Calculated properties

fct iron platinum, point defect Ni_Fe, substitution level 1/16 by r2SCAN => energy of substitution 0.2 eV
monoclinic V7Mo2 (C2/m) by PET-OMAD-S (machine-learned potential) => arithmetic mean of the Voigt and Reuss shear moduli 29.13 GPa, VRH Young's modulus 82.99 GPa, Voigt-Reuss-Hill Poisson ratio ν_VRH 0.424, v_L (polycrystal) 5.426 km s⁻¹, transverse elastic wave velocity in the polycrystal 1.968 km s⁻¹, Θ_D (elastic) 279.8 K
Ni3Ge (I4/mmm) by HSE06 => electronic density of states near the Fermi level (within about 0.2 eV) 0.352 states/eV per atom, mean Fermi velocity ⟨v_F⟩ 6.750 10⁵ m/s
monoclinic Cu2Sb2S5 (C2/m), isolated sheet, 1 ML by r2SCAN+D3(BJ)-ATM+SOC => calculated band gap E_g 0.0 eV
monoclinic MgHgTe2 (C2/c) by r2SCAN => unit cell dimension a 7.552 Å, unit cell dimension b 5.015 Å, length of lattice vector c 14.16 Å, conventional unit cell angle β 99.33 deg
L12 Pt3Ag (Pm-3m), (311) surface, 4.8 Å film by r2SCAN => E_surf 1.8 J m-2
Sc4C2Bi (R-3m) by PBEsol => electronic density of states near the Fermi level (within about 0.4 eV) 0.591 states/eV per atom
NaLiBe2P2 (P-3m1), (11-20) surface, 5.5 Å film by MACE-MPA-0+D3(BJ) (machine-learned potential) => E_surf 1.2 J m-2
orthorhombic Ca4Al3Si (Pmm2), point defect Zn_Si, substitution level 1/4 by LDA (remark: doubtful: it includes the strain energy of another functional's geometry) => energy of substitution 1.0 eV
hexagonal Sr3RhN3 (P6_3/m), neutral point defect Va_Rh, 28-atom cell, μ_i = μ_i(pure element) by r2SCAN+SOC => formation energy 3.7 eV
rhombohedral SrIrZnSn(11-20) surface (R3m), slab thickness = 8.8 Å by PBEsol => electronic density of states near the Fermi level (within about 0.2 eV) 0.444 states/eV per atom
PdAu, (100)-oriented film, t_film ≈ 9 Å, surface ∥ parent {0001}_hex by HSE06 => electronic density of states near the Fermi level (within about 0.2 eV) 0.435 states/eV per atom
rhombohedral Ta3MoS7Se (R3m), neutral point defect Va_Ta (site 3 of 3), 36 atoms per supercell by HSE06+D3(BJ) => electronic density of states near the Fermi level (within about 0.4 eV) 0.447 states/eV per atom
Ta2W2MoS10, isolated sheet by r2SCAN+rVV10 => CBM depth below vacuum 5.7 eV
Ba2AgAu4Sb3 (C222) by r2SCAN+SOC => electronic density of states near the Fermi level (within about 0.4 eV) 0.294 states/eV per atom
hexagonal MgScGa (P6_3/mmc) by MACE-MPA-0 (machine-learned potential) => lowest ω_opt(Γ) (< 0 if imaginary) 74.24 1/cm
Ga2AlN3 (Cc), Cd substituting for Al, 1 in 6 by r2SCAN => energy of substitution 6.2 eV
orthorhombic ScNi2Pt2Au (Imm2) by r2SCAN => incompressibility 192 GPa
orthorhombic RbAlSe2 (Ama2) by LAK => calculated band gap E_g 3.0 eV
rhombohedral La5Y3S8 (R-3m), neutral point defect Va_Y, 32-atom cell, μ_i = μ_i(pure element) by PET-MAD-S 1.6 (machine-learned potential) => formation energy 2.0 eV
CoNiCuAl3 (P4mm), (110) surface, 4.1 Å film by HSE06 => magnetic moment 0.3 μ_B/atom
tetragonal LaInO(100) surface (P4/nmm), slab thickness = 4.0 Å by HSE06 (remark: doubtful) => electronic density of states near the Fermi level (within about 0.2 eV) 0.413 states/eV per atom
trigonal In4P3As(11-20) surface (P3m1), slab thickness = 8.4 Å by SOGGA => CBM depth below vacuum 3.9 eV
InAlSe2 (R3m) by r2SCAN => formation energy from the elements -0.7 eV atom⁻¹